Relaxed structures from a DFT study of these cases:
- an O vacancy with added Cl near the interface of monoclinic HfO2(001) on amorphous SiO2
- an O vacancy near the interface of monoclinic HfO2(001) on amorphous SiO2

They can include metastable forms and reference structures, such as a clean host or a free molecule. Learned potentials proposed many of the starting structures, and made any amorphous part.

A periodic cell (ClHf50O177Si39, charge -1), relaxed in r2SCAN:
267
Lattice="11.4649 0 0 0.1224 11.5557 0 0 0 26.6217" pbc="T T T"
O 10.509 1.846 0.128
O 0.531 4.092 0.077
O 2.911 8.643 0.135
O 7.954 8.823 0.103
O 3.471 11.336 0.076
O 1.179 6.741 0.226
O 6.229 4.162 0.289
O 2.823 2.314 0.512
O 9.658 5.337 0.502
O 0.619 9.334 0.55
O 7.489 0.246 0.669
Hf 5.71 11.417 0.697
O 5.471 6.995 0.842
Hf 3.551 6.785 1.043
Hf 10.022 9.036 0.997
Hf 0.815 2.258 1.235
Hf 7.812 4.508 1.26
Hf 9.163 0.802 1.437
Hf 4.791 3.201 1.364
Hf 0.165 5.603 1.602
Hf 2.46 10.133 1.569
O 3.662 4.877 1.749
Hf 6.862 7.998 1.696
O 1.232 0.34 1.771
O 8.362 2.706 1.818
O 5.892 9.735 1.879
O 10.661 7.371 2.002
O 5.537 1.473 2.343
O 10.184 10.712 2.419
O 0.972 3.802 2.549
O 7.811 6.187 2.481
O 3.355 8.399 2.597
O 8.658 8.706 2.73
O 10.867 1.785 2.751
O 6.349 4.052 2.818
O 1.775 6.313 2.776
O 3.93 11.013 2.756
O 3.634 2.886 3.244
O 8.232 0.61 3.345
O 10.403 5.158 3.266
O 1.318 9.785 3.291
O 5.988 7.637 3.546
Hf 0.273 0.045 3.669
Hf 7.217 2.348 3.71
Hf 2.698 4.643 3.692
Hf 9.548 7.011 3.735
Hf 4.909 9.395 3.761
Hf 4.049 1.087 4.04
Hf 1.845 7.97 4.139
Hf 8.729 10.327 4.128
Hf 10.928 3.384 4.181
Hf 6.398 5.713 4.19
O 2.004 0.85 4.383
O 4.39 5.467 4.435
O 6.715 10.123 4.434
O 8.923 3.122 4.494
O 11.294 7.611 4.544
O 5.952 1.352 5.042
O 1.39 3.686 5.085
O 8.305 5.964 5.138
O 10.625 10.595 5.055
O 3.725 8.299 5.164
O 11.213 1.506 5.332
O 4.429 10.775 5.337
O 6.674 3.824 5.376
O 2.136 6.14 5.377
O 9.014 8.429 5.371
O 3.682 2.052 5.925
O 1.438 9.003 5.924
O 10.586 4.364 6.037
O 8.369 11.221 6.024
O 6.034 6.591 6.074
Hf 1.671 1.79 6.275
Hf 10.916 8.697 6.337
Hf 6.346 11.007 6.314
Hf 8.552 4.066 6.396
Hf 4.003 6.419 6.362
Hf 9.978 0.468 6.737
Hf 5.422 2.789 6.736
Hf 3.172 9.717 6.746
Hf 0.863 5.166 6.77
Hf 7.767 7.386 6.803
O 8.903 2.172 7.028
O 6.725 9.133 7.04
O 2.161 11.481 6.999
O 4.402 4.56 7.063
O 11.38 6.946 7.208
O 6.311 1.079 7.671
O 1.73 3.423 7.667
O 10.97 10.308 7.655
O 8.678 5.697 7.787
O 4.07 8.02 7.753
O 0.175 1.368 7.915
O 4.852 10.583 7.917
O 7.074 3.683 7.98
O 2.54 6.014 7.99
O 9.408 8.244 8.049
O 2.094 9.384 8.53
O 4.398 2.515 8.562
O 9.098 0.209 8.703
O 11.468 4.957 8.673
O 6.762 7.123 8.684
Hf 3.416 4.294 8.93
Hf 5.706 8.858 8.928
Hf 1.143 11.185 8.876
Hf 8.092 1.961 9.031
Hf 10.324 6.596 9.09
Hf 4.869 0.667 9.269
Hf 0.245 3.031 9.268
O 9.698 3.156 9.33
Hf 7.206 5.259 9.415
Hf 9.425 9.831 9.406
Hf 2.57 7.617 9.457
O 2.801 0.375 9.559
O 7.406 9.684 9.629
O 5.161 5.05 9.748
O 0.579 7.268 9.987
O 6.707 0.892 10.249
O 2.141 3.258 10.247
O 11.303 10.26 10.233
O 9.048 5.585 10.443
O 4.474 7.825 10.372
O 0.513 1.159 10.497
O 7.371 3.481 10.541
O 5.128 10.307 10.52
O 2.883 5.674 10.57
O 9.795 8.059 10.793
O 4.479 1.604 11.093
O 2.142 8.89 11.119
O 9.04 1.704 11.168
O 11.331 3.901 11.197
O 9.003 10.664 11.304
Hf 2.519 1.329 11.362
Hf 9.293 3.704 11.511
O 6.791 6.157 11.487
Hf 10.417 0.331 11.562
Hf 4.807 5.976 11.56
Hf 7.011 10.457 11.614
Hf 0.254 8.371 11.756
Hf 6.377 2.215 11.896
Hf 1.618 4.617 11.956
Hf 3.862 9.581 11.955
Hf 8.465 7.076 12.342
O 7.391 8.692 12.301
O 2.767 11.203 12.31
O 5.146 3.978 12.376
O 1.54 6.833 12.501
O 11.38 10.391 12.716
O 2.653 2.929 12.762
O 6.785 0.498 12.912
O 4.014 7.713 12.953
O 7.824 3.085 13.137
O 9.451 5.055 13.056
O 3.385 5.333 13.171
O 10.587 7.216 13.224
O 5.293 10.385 13.188
Cl 10.863 1.726 13.535
Si 4.094 3.31 13.478
Si 2.792 6.803 13.534
O 5.054 1.926 13.596
O 0.554 4.833 13.613
Si 10.696 5.678 13.912
Si 5.387 0.265 14.045
O 1.31 9.052 14.081
Si 0.448 10.473 14.228
O 8.082 6.984 14.334
Si 7.625 3.678 14.683
O 3.898 0.203 14.816
O 3.818 3.638 15.012
O 1.455 11.476 14.984
O 2.466 7.054 15.109
O 10.625 10.286 15.172
O 6.283 0.27 15.418
O 10.536 5.49 15.528
Si 1.867 8.497 15.531
O 7.776 2.373 15.712
Si 2.886 11.182 15.728
Si 8.132 7.279 15.897
O 2.987 9.562 15.972
O 9.305 8.356 16.241
Si 6.636 1.466 16.432
O 6.71 7.812 16.43
Si 10.569 9.293 16.445
O 0.575 8.542 16.497
Si 4.17 3.495 16.564
O 5.397 2.474 16.787
O 8.51 6.057 16.937
O 4.457 5.015 17.023
Si 10.034 5.544 17.071
O 2.786 0.275 17.197
O 2.881 2.925 17.371
O 4.379 7.665 17.51
Si 5.874 8.302 17.703
O 7.054 0.763 17.838
O 11.042 6.572 17.839
O 6.061 9.901 17.792
O 10.408 10.173 17.769
O 2.251 6.153 17.981
Si 3.864 6.184 17.957
O 10.072 4.241 18.075
Si 2.626 1.541 18.167
O 1.124 1.506 18.747
Si 6.84 10.992 18.711
Si 0.87 6.367 18.794
O 6.372 7.744 19.157
O 3.722 1.448 19.346
O 8.262 10.46 19.309
Si 9.881 10.462 19.259
O 4.503 5.891 19.418
Si 10.594 4.231 19.64
O 10.385 0.315 19.726
O 0.525 5.065 19.697
O 1.067 7.671 19.701
O 5.808 11.281 19.925
Si 0.119 1.356 20.001
Si 5.84 6.526 20.07
O 10.855 2.766 20.225
O 7.055 5.48 20.218
O 10.503 9.317 20.229
Si 4.595 0.759 20.511
O 1.618 10.079 20.502
Si 0.542 8.857 20.629
O 9.534 4.905 20.663
O 5.494 1.886 21.234
O 0.994 0.935 21.313
Si 8.101 5.026 21.368
O 3.515 0.014 21.492
O 5.364 6.945 21.57
Si 2.061 11.196 21.613
O 7.56 3.582 21.941
O 5.069 4.307 22.003
Si 6.045 3.032 22.209
O 0.526 8.379 22.174
O 8.168 6.172 22.544
Si 4.959 5.797 22.637
O 1.699 10.554 23.073
O 3.49 5.934 23.227
Si 0.74 9.286 23.489
O 5.955 2.393 23.709
O 5.982 5.873 23.889
Si 7.399 6.618 23.922
O 10.775 9.786 24.016
O 7.15 8.186 24.218
O 10.15 0.696 24.345
O 11.192 3.006 24.443
O 1.762 4.57 24.416
O 8.288 10.435 24.521
O 3.505 1.448 24.574
Si 3.235 5.163 24.639
O 1.369 8.382 24.655
Si 4.816 2.409 24.843
O 10.801 5.556 24.758
Si 9.816 10.772 24.837
O 4.22 3.9 24.927
Si 0.349 4.356 25.087
Si 11.094 1.624 25.227
O 8.229 6.038 25.186
Si 7.288 9.409 25.295
O 1.137 1.101 25.68
O 5.961 10.199 25.725
O 3.45 6.175 25.817
Si 9.731 6.252 25.75
Si 2.772 1.11 25.981
O 10.17 7.761 26.007
O 5.272 1.826 26.307
Si 1.408 8.226 26.25
O 9.99 10.784 26.451

A periodic cell (ClHf50O177Si39, net moment 1 μB), relaxed in r2SCAN:
267
Lattice="11.4649 0 0 0.1224 11.5557 0 0 0 26.6217" pbc="T T T"
O 0.528 4.075 0.019
O 10.477 1.831 0.061
O 2.883 8.643 0.061
O 7.936 8.858 0.113
O 3.442 11.315 0.067
O 1.198 6.712 0.209
O 6.104 4.164 0.269
O 2.762 2.291 0.481
O 9.641 5.271 0.544
O 0.582 9.29 0.491
O 7.442 0.256 0.597
O 5.485 7.01 0.713
Hf 5.665 11.412 0.664
Hf 3.573 6.781 0.892
Hf 9.988 9.014 0.96
Hf 0.762 2.233 1.188
Hf 7.717 4.502 1.204
Hf 9.111 0.795 1.373
Hf 4.692 3.192 1.353
Hf 2.397 10.095 1.525
Hf 0.126 5.579 1.569
O 1.175 0.311 1.743
O 3.588 4.914 1.72
Hf 6.823 7.996 1.671
O 8.281 2.696 1.766
O 5.839 9.73 1.862
O 10.623 7.354 1.987
O 5.454 1.451 2.327
O 7.74 6.165 2.447
O 10.114 10.693 2.371
O 0.899 3.769 2.514
O 3.278 8.347 2.537
O 10.796 1.753 2.707
O 8.608 8.67 2.723
O 3.843 10.969 2.749
O 6.275 4.032 2.794
O 1.643 6.269 2.832
O 3.526 2.862 3.196
O 10.336 5.134 3.239
O 1.239 9.742 3.249
O 8.137 0.571 3.268
O 5.873 7.583 3.476
Hf 0.201 0.007 3.623
Hf 7.133 2.309 3.657
Hf 2.607 4.629 3.677
Hf 9.493 6.976 3.706
Hf 4.821 9.355 3.722
Hf 3.961 1.062 3.994
Hf 10.846 3.361 4.129
Hf 1.762 7.938 4.108
Hf 8.656 10.312 4.081
Hf 6.314 5.693 4.155
O 1.921 0.799 4.376
O 6.64 10.041 4.426
O 8.839 3.071 4.461
O 4.312 5.397 4.456
O 11.216 7.584 4.55
O 5.851 1.325 4.996
O 10.536 10.573 5.021
O 1.3 3.652 5.073
O 8.216 5.939 5.103
O 3.636 8.261 5.136
O 11.137 1.488 5.307
O 4.355 10.74 5.317
O 6.588 3.793 5.366
O 2.055 6.092 5.408
O 8.947 8.394 5.396
O 3.578 2.062 5.864
O 1.349 8.984 5.904
O 8.265 11.284 5.922
O 10.49 4.363 5.961
O 5.956 6.59 6.041
Hf 1.579 1.756 6.253
Hf 8.467 4.07 6.331
Hf 10.847 8.623 6.344
Hf 6.26 10.961 6.273
Hf 3.923 6.357 6.355
Hf 9.886 0.453 6.667
Hf 5.298 2.754 6.682
Hf 3.094 9.673 6.715
Hf 0.76 5.08 6.767
Hf 7.698 7.339 6.795
O 2.113 11.463 7.012
O 8.899 2.234 7.061
O 4.355 4.54 7.125
O 6.689 9.11 7.062
O 11.27 6.85 7.2
O 6.186 1.06 7.613
O 10.847 10.302 7.63
O 1.632 3.358 7.685
O 3.991 7.966 7.738
O 8.571 5.646 7.764
O 0.076 1.307 7.92
O 4.767 10.528 7.902
O 6.974 3.643 8
O 2.448 5.92 8.024
O 9.347 8.194 8.116
O 8.831 0.15 8.503
O 4.242 2.435 8.495
O 1.998 9.324 8.48
O 11.189 4.744 8.637
O 6.647 7.024 8.687
Hf 1.075 11.133 8.848
Hf 7.87 1.926 8.901
Hf 5.645 8.801 8.913
Hf 3.3 4.207 8.962
Hf 10.227 6.497 9.102
Hf 4.703 0.618 9.254
Hf 0.143 2.896 9.341
Hf 9.342 9.935 9.295
Hf 2.525 7.566 9.402
Hf 7.053 5.188 9.451
O 2.685 0.268 9.628
O 7.383 9.563 9.626
O 9.598 2.614 9.722
O 0.545 7.181 9.823
O 5.034 4.877 9.888
O 6.574 0.884 10.188
O 11.238 10.106 10.21
O 2.002 3.181 10.285
O 8.896 5.397 10.398
O 4.447 7.719 10.371
O 0.413 0.977 10.529
O 5.118 10.236 10.478
O 7.319 3.308 10.595
O 2.746 5.635 10.664
O 4.291 1.646 11.028
O 9.809 7.704 10.979
O 2.155 8.839 11.055
O 8.931 10.935 11.111
O 11.235 3.852 11.264
Hf 2.302 1.185 11.492
Hf 6.996 10.4 11.542
Hf 9.217 3.583 11.595
O 6.647 6.052 11.586
Hf 0.239 8.383 11.587
Hf 4.619 5.904 11.672
Hf 6.079 2.179 11.842
Hf 3.913 9.46 11.944
Hf 10.714 11.491 11.861
Hf 1.519 4.527 12.032
O 7.469 8.653 12.225
Hf 8.36 6.936 12.309
O 3.027 11.131 12.328
O 4.965 3.871 12.604
O 6.591 0.499 12.762
O 2.499 2.849 12.791
O 1.186 6.997 12.779
O 10.992 9.764 12.768
O 3.881 7.63 12.927
O 9.55 5.146 13.034
O 0.655 0.607 13.146
O 7.765 2.853 13.093
O 5.446 10.189 13.133
O 3.118 5.392 13.25
O 4.688 1.596 13.618
Si 3.915 3.043 13.588
Si 2.584 6.885 13.623
O 0.581 4.635 13.786
Cl 9.033 0.214 14.004
O 10.088 2.906 14.026
Si 5.416 0.073 14.053
Si 10.529 4.493 14.205
Si 8.65 2.215 14.297
O 8.516 7.133 14.305
O 1.76 9.771 14.261
Si 1.101 11.293 14.476
O 3.617 3.47 15.078
O 2.447 7.401 15.15
O 4.453 11.015 15.138
O 6.463 0.556 15.252
O 2.026 0.53 15.433
O 11.287 11.033 15.445
Si 1.855 8.842 15.615
O 9.319 9.188 15.72
O 8.106 2.394 15.8
O 10.308 4.795 15.765
Si 8.592 7.729 15.787
O 0.382 8.636 16.242
Si 3.302 11.213 16.195
Si 10.698 9.79 16.293
Si 6.758 1.641 16.391
O 7.117 7.848 16.437
Si 4.272 3.646 16.529
O 5.655 2.81 16.583
O 2.748 9.731 16.637
O 4.455 5.237 16.685
O 9.4 6.857 16.916
Si 10.41 5.627 17.145
O 0.451 6.161 17.418
O 3.623 0.476 17.513
O 4.798 7.749 17.546
O 3.225 3.103 17.63
Si 6.304 8.339 17.731
O 7.017 0.931 17.816
O 6.437 9.94 17.782
O 10.432 10.309 17.779
Si 4.3 6.253 17.928
Si 3.045 1.697 18.407
O 10.069 4.717 18.468
O 2.809 6.309 18.498
Si 6.964 11.145 18.721
O 1.49 1.449 18.751
Si 1.247 6.44 18.8
O 5.285 5.643 19.06
O 6.815 7.758 19.18
Si 10.015 10.718 19.27
O 0.946 7.905 19.396
O 8.406 10.821 19.395
O 10.6 0.561 19.633
O 3.95 1.768 19.734
Si 10.849 4.461 19.894
O 0.728 5.366 19.894
O 5.829 11.303 19.859
Si 0.419 1.471 19.971
Si 6.311 6.454 20.002
O 11.302 2.948 20.137
O 10.61 9.603 20.281
O 7.561 5.519 20.368
Si 0.624 8.982 20.531
O 1.792 10.125 20.482
Si 4.793 0.78 20.692
O 9.915 4.841 21.158
O 1.19 0.979 21.325
O 5.491 6.784 21.381
O 5.88 1.682 21.476
Si 2.205 11.204 21.639
O 3.8 11.542 21.594
Si 8.402 5.017 21.652
O 5.236 4.172 21.909
O 0.615 8.39 22.047
O 7.759 3.595 22.169
Si 6.256 2.985 22.337
Si 5.041 5.68 22.48
O 8.328 6.18 22.8
O 3.545 5.814 23.024
O 1.746 10.532 23.064
Si 0.76 9.257 23.407
O 5.977 5.807 23.801
O 6.032 2.473 23.868
O 10.785 9.757 23.93
Si 7.355 6.576 24.048
O 10.14 0.664 24.287
O 1.669 4.754 24.322
O 7.072 8.137 24.297
O 11.265 2.96 24.377
Si 3.203 5.192 24.494
O 8.286 10.374 24.469
O 3.508 1.414 24.554
O 1.324 8.317 24.589
O 10.637 5.452 24.748
Si 9.818 10.728 24.768
Si 4.777 2.428 24.862
O 4.088 3.88 24.873
Si 0.314 4.352 25.032
Si 11.09 1.588 25.167
Si 7.266 9.413 25.293
O 8.073 5.991 25.396
O 1.115 1.038 25.648
O 3.473 6.236 25.645
O 5.937 10.211 25.696
Si 9.648 6.18 25.792
Si 2.747 1.079 25.949
O 10.11 7.689 26
Si 1.383 8.191 26.188
O 5.19 1.831 26.335
O 9.978 10.747 26.389

A periodic cell (ClHf50O177Si39, net moment 1 μB), relaxed in r2SCAN:
267
Lattice="11.4649 0 0 0.1224 11.5557 0 0 0 26.6217" pbc="T T T"
O 10.464 1.846 0.049
O 0.514 4.092 0.008
O 2.868 8.66 0.051
O 7.921 8.876 0.105
O 3.427 11.329 0.063
O 1.185 6.728 0.203
O 6.073 4.184 0.257
O 2.741 2.305 0.466
O 9.624 5.286 0.537
O 0.566 9.302 0.48
O 7.429 0.277 0.572
Hf 5.653 11.431 0.64
O 5.471 7.033 0.694
Hf 3.56 6.798 0.872
Hf 9.97 9.031 0.949
Hf 0.743 2.248 1.179
Hf 7.69 4.524 1.188
Hf 4.664 3.209 1.341
Hf 9.091 0.817 1.359
Hf 2.373 10.108 1.518
Hf 0.102 5.595 1.559
O 1.154 0.327 1.737
O 3.561 4.936 1.713
Hf 6.798 8.021 1.663
O 8.256 2.717 1.752
O 5.808 9.755 1.851
O 10.6 7.372 1.978
O 5.423 1.466 2.313
O 7.71 6.185 2.432
O 10.087 10.711 2.358
O 0.87 3.784 2.506
O 3.247 8.359 2.529
O 10.77 1.765 2.697
O 8.583 8.687 2.718
O 6.245 4.049 2.779
O 1.604 6.282 2.837
O 3.804 10.98 2.756
O 8.1 0.585 3.243
O 3.491 2.876 3.183
O 10.301 5.149 3.22
O 1.206 9.755 3.241
O 5.837 7.6 3.46
Hf 0.172 0.021 3.615
Hf 7.098 2.324 3.64
Hf 2.576 4.645 3.672
Hf 9.466 6.992 3.695
Hf 4.786 9.372 3.718
Hf 3.925 1.079 3.985
Hf 10.814 3.378 4.115
Hf 6.279 5.712 4.141
Hf 1.729 7.953 4.104
Hf 8.625 10.335 4.069
O 1.886 0.809 4.377
O 6.608 10.053 4.422
O 8.805 3.074 4.453
O 4.279 5.412 4.452
O 11.182 7.6 4.549
O 5.811 1.347 4.981
O 10.502 10.593 5.015
O 1.264 3.669 5.069
O 8.178 5.962 5.086
O 3.601 8.281 5.133
O 11.105 1.509 5.307
O 6.551 3.812 5.346
O 4.324 10.756 5.319
O 2.023 6.111 5.405
O 8.916 8.415 5.398
O 3.535 2.081 5.853
O 10.447 4.401 5.922
O 1.313 9 5.904
O 8.228 11.33 5.893
O 5.921 6.616 6.028
Hf 1.542 1.762 6.255
Hf 8.43 4.093 6.31
Hf 10.813 8.636 6.346
Hf 6.227 10.981 6.263
Hf 3.887 6.376 6.352
Hf 9.852 0.471 6.659
Hf 5.254 2.779 6.665
Hf 3.054 9.692 6.72
Hf 0.715 5.09 6.75
Hf 7.66 7.364 6.785
O 2.072 11.476 7.021
O 8.892 2.272 7.075
O 4.311 4.559 7.122
O 6.666 9.145 7.067
O 11.235 6.864 7.197
O 6.144 1.086 7.597
O 10.807 10.321 7.629
O 1.585 3.371 7.689
O 8.516 5.669 7.746
O 3.953 7.982 7.737
O 0.033 1.312 7.934
O 4.729 10.545 7.902
O 6.928 3.663 7.961
O 2.401 5.929 8.024
O 9.319 8.206 8.135
O 8.758 0.152 8.464
O 4.191 2.449 8.481
O 1.965 9.339 8.495
O 11.086 4.725 8.568
O 6.595 7.051 8.666
Hf 7.803 1.931 8.866
Hf 5.611 8.831 8.914
Hf 1.022 11.14 8.873
Hf 3.24 4.215 8.96
Hf 10.194 6.505 9.098
Hf 4.645 0.636 9.253
Hf 0.097 2.914 9.342
Hf 9.317 9.972 9.295
Hf 6.975 5.215 9.408
Hf 2.489 7.573 9.402
O 2.63 0.278 9.633
O 7.365 9.56 9.644
O 9.555 2.505 9.79
O 0.504 7.19 9.808
O 4.975 4.896 9.865
O 6.525 0.9 10.168
O 11.196 10.1 10.225
O 1.931 3.187 10.302
O 8.804 5.436 10.379
O 4.412 7.737 10.37
O 7.243 3.329 10.517
O 5.098 10.246 10.48
O 0.358 0.985 10.58
O 2.693 5.631 10.669
O 4.231 1.665 11.01
O 9.794 7.656 11.032
O 11.148 4.04 11.13
O 2.124 8.796 11.086
O 8.91 11.004 11.097
Hf 2.26 1.164 11.52
Hf 9.123 3.63 11.482
Hf 6.981 10.419 11.543
O 6.58 6.061 11.583
Hf 0.205 8.367 11.6
Hf 4.556 5.881 11.676
Hf 6.022 2.207 11.821
Hf 3.909 9.426 11.945
Hf 1.425 4.507 12.036
Hf 10.666 11.523 11.968
O 7.457 8.661 12.229
Hf 8.295 6.936 12.312
O 3.032 11.099 12.296
O 9.888 2.004 12.644
O 4.901 3.886 12.575
O 6.523 0.521 12.724
O 2.452 2.841 12.8
O 1.104 6.914 12.816
O 11.011 9.764 12.779
O 3.826 7.579 12.921
O 7.676 2.88 13.018
O 9.43 5.004 13.074
O 5.438 10.174 13.13
O 0.717 0.558 13.178
O 3.024 5.343 13.272
O 4.63 1.598 13.59
Si 3.871 3.053 13.582
Si 2.53 6.847 13.633
O 0.405 4.33 13.762
Si 5.371 0.078 14.032
Si 8.776 2.086 13.96
Cl 9.005 11.506 14.039
Si 10.365 4.334 14.252
O 8.498 7.077 14.302
O 1.796 9.738 14.29
Si 1.125 11.251 14.509
O 3.679 3.488 15.086
O 4.403 11.011 15.106
O 6.408 0.54 15.225
O 2.446 7.364 15.163
O 11.275 10.983 15.422
O 1.997 0.499 15.511
O 8.275 2.268 15.535
Si 1.893 8.814 15.648
O 9.361 9.088 15.722
O 10.276 4.655 15.817
Si 8.592 7.658 15.792
Si 6.912 1.659 16.244
Si 3.313 11.2 16.228
O 0.422 8.611 16.276
Si 10.715 9.74 16.286
O 7.125 7.82 16.444
O 5.861 2.891 16.457
Si 4.442 3.672 16.487
O 4.577 5.272 16.655
O 2.788 9.703 16.668
O 9.372 6.75 16.908
Si 10.391 5.537 17.172
O 0.426 6.103 17.41
O 3.658 0.468 17.535
O 3.442 3.114 17.622
O 4.818 7.782 17.563
O 7.154 0.956 17.692
Si 6.334 8.358 17.736
O 6.524 9.956 17.753
O 10.436 10.276 17.758
Si 4.333 6.269 17.902
Si 3.133 1.737 18.399
O 2.812 6.289 18.407
O 10.075 4.652 18.511
Si 7.053 11.204 18.641
O 1.557 1.593 18.716
Si 1.257 6.404 18.769
O 5.283 5.668 19.069
O 6.834 7.776 19.19
Si 10.072 10.736 19.243
O 0.955 7.866 19.379
O 8.469 10.889 19.377
O 10.713 0.56 19.557
O 3.983 1.786 19.761
O 5.907 11.384 19.765
Si 0.499 1.492 19.945
Si 10.875 4.438 19.933
O 0.763 5.331 19.878
Si 6.323 6.469 20.004
O 11.321 2.931 20.222
O 10.658 9.62 20.261
O 7.574 5.53 20.367
O 1.852 10.076 20.448
Si 0.656 8.962 20.507
Si 4.855 0.779 20.668
O 9.935 4.862 21.18
O 1.287 0.948 21.267
O 5.506 6.791 21.387
O 5.92 1.671 21.494
O 3.88 11.482 21.544
Si 2.278 11.163 21.594
Si 8.414 5.032 21.656
O 5.246 4.17 21.895
O 0.628 8.385 22.029
O 7.771 3.61 22.175
Si 6.27 2.991 22.339
Si 5.043 5.676 22.471
O 8.323 6.196 22.802
O 3.542 5.811 23.004
O 1.794 10.514 23.024
Si 0.779 9.265 23.381
O 5.969 5.8 23.799
O 6.027 2.495 23.873
O 10.811 9.792 23.901
Si 7.34 6.582 24.045
O 10.121 0.682 24.275
O 1.649 4.78 24.306
O 7.05 8.142 24.294
O 11.258 2.974 24.366
O 8.294 10.361 24.445
O 3.498 1.421 24.544
Si 3.188 5.205 24.476
O 1.318 8.325 24.578
O 10.617 5.462 24.739
Si 9.822 10.736 24.747
Si 4.762 2.442 24.852
O 4.062 3.887 24.863
Si 0.299 4.368 25.021
Si 11.076 1.601 25.154
Si 7.259 9.423 25.278
O 8.055 6 25.396
O 1.099 1.043 25.632
O 3.461 6.25 25.626
O 5.934 10.232 25.673
Si 9.632 6.193 25.784
Si 2.73 1.089 25.937
O 10.093 7.704 25.987
Si 1.369 8.205 26.176
O 5.171 1.847 26.327
O 9.972 10.756 26.369
